Calculated properties

ordered In0.75Al0.25P in P-43m by r2SCAN => largest electro-optic tensor element r_ij 2.15 pm/V, (n³r)_max 57.4 pm/V, maximum n³r/ε with ε along the applied field 4.91 pm/V, refractive index (RI) 2.987